Calculated properties

HSE06 ΔSCF on r2SCAN geometries gives a Zn atom (neighbours O at 1.91 and 1.93 Å; H at 1.64 Å; nearest metal Zn at 2.57 Å; 1.64 Å from the defect) at an O vacancy holding one H (charge -1; as H on metal; the missing O was bonded to 4 Zn; nearest metals Zn at 1.1 Å, Zn at 1.6 Å, Zn at 2.2 Å, Zn at 3.2 Å and Zn at 3.3 Å) in amorphous In-Ga-Zn oxide (In:Ga:Zn = 1:1:4) (remark: not checked against measurements; a learned potential made the glass; metals trap two of the electrons, and in HSE06 such forms are almost never as stable as charge +1; includes a lasting rearrangement of the glass; without the cell's charged background, about 0.2 eV higher per unit of positive charge) a core-level Zn 2p binding-energy shift (relative to its element's mean in the defect-free film) of 0.26 eV.

r2SCAN ΔSCF gives a Zn atom (neighbours O at 1.91, 1.98, 1.98 and 2.34 Å; nearest metal Zn at 3.05 Å) in amorphous In-Ga-Zn oxide (In:Ga:Zn = 5:1:6) (defect-free, quenched sample 2) (remark: not checked against measurements; a learned potential made the glass) a core-level Zn 2p binding-energy shift (relative to its element's mean in the defect-free film) of 0.36 eV.

LAK ΔSCF on r2SCAN geometries predicts that a Zn atom (neighbours O at 1.88, 1.95, 2.02 and 2.17 Å; nearest metal Ga at 2.83 Å) in amorphous InGaZnO4 cooled from the melt at 270 K/ps (quenched, defect-free, sample ID 1) (remark: not checked against measurements; a learned potential made the glass) has a core-level Zn 2p binding-energy shift (relative to its element's mean in the defect-free film) of 0.15 eV.

LAK ΔSCF on r2SCAN geometries gives a Zn atom (neighbours O at 1.82, 1.89 and 1.95 Å; nearest metal Zn at 2.68 Å; 3.0 Å from the defect) at an O vacancy (charge +2; the missing O was bonded to 2 In and 2 Zn; nearest metals Zn at 2.0 Å, In at 2.4 Å, In at 2.4 Å, Zn at 3.0 Å and Ga at 3.4 Å) in amorphous In-Ga-Zn oxide (In:Ga:Zn = 1:1:2) (remark: not checked against measurements; a learned potential made the glass; includes a lasting rearrangement of the glass; without the cell's charged background, about 0.2 eV higher per unit of positive charge) a core-level Zn 2p binding-energy shift (relative to its element's mean in the defect-free film) of 0.62 eV.

LAK ΔSCF on r2SCAN geometries gives a Zn atom (with a share of the trapped electrons; neighbours O at 1.91, 1.91 and 2.11 Å; nearest metal In at 2.70 Å; 3.77 Å from the defect) at interstitial H (charge -1; as a hydroxyl; nearest metals In at 2.4 Å, In at 2.5 Å, Ga at 2.9 Å, Ga at 2.9 Å and In at 3.1 Å) in amorphous indium gallium zinc oxide with an atomic ratio of In:Ga:Zn = 4:2:3 (remark: not checked against measurements; a learned potential made the glass; it may ionize in a larger cell; metals trap two of the electrons, and in HSE06 such forms are almost never as stable as charge +1; includes a lasting rearrangement of the glass; without the cell's charged background, about 0.2 eV higher per unit of positive charge) a core-level Zn 2p binding-energy shift (relative to its element's mean in the defect-free film) of -0.40 eV.

r2SCAN ΔSCF predicts that a Zn atom (neighbours O at 1.96, 2.01, 2.02, 2.15 and 2.23 Å; nearest metal Ga at 2.89 Å) in amorphous indium gallium zinc oxide with an atomic ratio of In:Ga:Zn = 2:2:1 (quenched, defect-free, sample ID 3) (remark: not checked against measurements; a learned potential made the glass) has a core-level Zn 2p binding-energy shift (relative to its element's mean in the defect-free film) of 0.00 eV.

LAK ΔSCF on r2SCAN geometries predicts that a Zn atom (neighbours O at 1.95, 1.96 and 2.15 Å; H at 1.64 Å; nearest metal Ga at 2.81 Å; 1.64 Å from the defect) at an O vacancy holding one H (charge -1; as H on metal; the missing O was bonded to 2 Ga and 2 Zn; nearest metals Ga at 1.5 Å, Ga at 1.6 Å, Zn at 1.9 Å, Zn at 2.4 Å and Zn at 2.9 Å) in a-GaZnO (Ga:Zn = 1:1) (remark: not checked against measurements; a learned potential made the glass; metals trap two of the electrons, and in HSE06 such forms are almost never as stable as charge +1; without the cell's charged background, about 0.2 eV higher per unit of positive charge) has a core-level Zn 2p binding-energy shift (relative to its element's mean in the defect-free film) of -0.25 eV.

r2SCAN ΔSCF predicts that a Zn atom (neighbours O at 1.90, 1.93, 1.93 and 2.01 Å; nearest metal In at 2.96 Å) in amorphous indium gallium zinc oxide with an atomic ratio of In:Ga:Zn = 10:1:1 (quenched, defect-free, sample ID 1) (remark: not checked against measurements; a learned potential made the glass) has a core-level Zn 2p binding-energy shift (relative to its element's mean in the defect-free film) of -0.22 eV.

LAK ΔSCF on r2SCAN geometries gives a Zn atom (neighbours O at 1.92, 1.95, 2.07 and 2.09 Å; nearest metal Ga at 2.83 Å) in a-GaZnO (Ga:Zn = 2:1) (quenched, defect-free, sample ID 1) (remark: not checked against measurements; a learned potential made the glass) a core-level Zn 2p binding-energy shift (relative to its element's mean in the defect-free film) of 0.10 eV.

r2SCAN ΔSCF gives a Zn atom (with a share of the trapped electrons; neighbours O at 1.88, 2.03 and 2.26 Å; nearest metal Zn at 2.45 Å; 1.56 Å from the defect) at an O vacancy (charge 0; the missing O was bonded to 1 In and 3 Zn; nearest metals Zn at 1.5 Å, Zn at 1.6 Å, In at 2.0 Å, Zn at 3.1 Å and Ga at 3.6 Å) in amorphous indium gallium zinc oxide with an atomic ratio of In:Ga:Zn = 2:1:2 (remark: not checked against measurements; a learned potential made the glass) a core-level Zn 2p binding-energy shift (relative to its element's mean in the defect-free film) of 0.04 eV.

r2SCAN ΔSCF gives a Zn atom (with a share of the trapped electrons; neighbours O at 1.96, 2.02 and 2.13 Å; nearest metal Zn at 2.54 Å; 1.44 Å from the defect) at an O vacancy (charge 0; the missing O was bonded to 1 In and 3 Zn; nearest metals Zn at 1.4 Å, Zn at 1.8 Å, In at 2.0 Å, Zn at 2.5 Å and Zn at 3.1 Å) in a-InZnO (In:Zn = 1:3) (remark: not checked against measurements; a learned potential made the glass; the structure isn't a minimum in HSE06) a core-level Zn 2p binding-energy shift (relative to its element's mean in the defect-free film) of 0.02 eV.

PBEsol ΔSCF on r2SCAN geometries gives an interstitial Zn atom in diamond cubic Si (charge 0, atom: Zn with 10 Si at 2.45 to 2.77 Å, part of the defect) (remark: such values missed their lab check, which had only other elements; one k-point can split like atoms by about 0.3 eV) a core-level Zn 2p binding-energy shift (relative to Zn on Si's site at charge -2) of 1.58 eV.

HSE06 ΔSCF on r2SCAN geometries gives a Zn atom (neighbours O at 1.93, 2.00 and 2.04 Å; H at 1.67 Å; nearest metal Zn at 2.66 Å; 1.67 Å from the defect) at an O vacancy holding one H (charge +1; as H on metal; the missing O was bonded to 2 In and 2 Zn; nearest metals Zn at 1.9 Å, In at 2.1 Å, In at 2.9 Å, Zn at 3.1 Å and Ga at 3.1 Å) in amorphous indium gallium zinc oxide with an atomic ratio of In:Ga:Zn = 3:1:2 (remark: not checked against measurements; a learned potential made the glass; without the cell's charged background, about 0.2 eV higher per unit of positive charge) a core-level Zn 2p binding-energy shift (relative to its element's mean in the defect-free film) of 0.19 eV.

r2SCAN ΔSCF predicts that a Zn atom (neighbours O at 1.97, 2.02 and 2.06 Å; H at 1.62 Å; nearest metal Zn at 2.69 Å; 1.62 Å from the defect) at interstitial H (charge -1; as H on metal; nearest metals Zn at 1.6 Å, Zn at 1.7 Å, Zn at 3.2 Å, Zn at 3.2 Å and Zn at 3.2 Å) in a-GaZnO (Ga:Zn = 1:5) (remark: not checked against measurements; a learned potential made the glass; usually not the lowest form at this charge; without the cell's charged background, about 0.2 eV higher per unit of positive charge) has a core-level Zn 2p binding-energy shift (relative to its element's mean in the defect-free film) of 0.37 eV.

PBEsol ΔSCF on HSE06 geometries gives a Zn atom (bonded to 4 O at 1.98 to 2.07 Å; 0.5 Å into the ZnO from the interface) in a stack of a-Al2O3-coated ZnO(11-20) (remark: atoms' shifts narrowly missed their lab check; one small model of the interface) a core-level Zn 2p binding-energy shift (relative to the mean line inside the ZnO) of 0.34 eV, an initial-state part of the Zn 2p shift (relative to the mean line inside the ZnO) of 0.11 eV and a final-state (screening) part of the Zn 2p shift (relative to the mean line inside the ZnO) of 0.23 eV.

HSE06 ΔSCF on r2SCAN geometries gives a Zn atom (with a share of the trapped electrons; neighbours O at 1.95, 2.08 and 2.08 Å; nearest metal Ga at 2.38 Å; 2.48 Å from the defect) at interstitial H (charge -1; as a hydroxyl; nearest metals Zn at 2.4 Å, Zn at 2.5 Å, Ga at 2.5 Å, Zn at 2.8 Å and In at 3.1 Å) in amorphous indium gallium zinc oxide with an atomic ratio of In:Ga:Zn = 1:3:2 (remark: not checked against measurements; a learned potential made the glass; metals trap two of the electrons, and in HSE06 such forms are almost never as stable as charge +1; includes a lasting rearrangement of the glass; without the cell's charged background, about 0.2 eV higher per unit of positive charge) a core-level Zn 2p binding-energy shift (relative to its element's mean in the defect-free film) of 0.09 eV.

r2SCAN ΔSCF gives a Zn atom (neighbours O at 1.90, 1.91 and 2.02 Å; H at 1.70 Å; nearest metal In at 2.97 Å; 1.7 Å from the defect) at an O vacancy holding one H (charge +1; as H on metal; the missing O was bonded to 3 In and 1 Zn; nearest metals Zn at 1.9 Å, In at 2.2 Å, In at 2.4 Å, In at 2.6 Å and In at 3.5 Å) in amorphous indium gallium zinc oxide with an atomic ratio of In:Ga:Zn = 2:1:1 (remark: not checked against measurements; a learned potential made the glass; without the cell's charged background, about 0.2 eV higher per unit of positive charge) a core-level Zn 2p binding-energy shift (relative to its element's mean in the defect-free film) of 0.39 eV.

LAK ΔSCF on r2SCAN geometries gives a Zn atom (neighbours O at 1.92, 2.01 and 2.13 Å; H at 1.59 Å; nearest metal Zn at 2.86 Å; 1.59 Å from the defect) at interstitial H (charge -1; as H on metal; nearest metals Zn at 1.6 Å, Zn at 1.7 Å, In at 2.9 Å, In at 3.1 Å and Zn at 3.3 Å) in amorphous indium gallium zinc oxide with an atomic ratio of In:Ga:Zn = 2:1:3 (remark: not checked against measurements; a learned potential made the glass; usually not the lowest form at this charge; without the cell's charged background, about 0.2 eV higher per unit of positive charge) a core-level Zn 2p binding-energy shift (relative to its element's mean in the defect-free film) of 0.40 eV.